First-principles data

- Ru4Ir3RhCo6 (space group Pm): r²SCAN (remark: doubtful: it includes the strain energy of another functional's geometry) energy of mixing from Ru2Rh2Co3 and Ru2Ir2Co3 in the R3m structure -3.335 meV/atom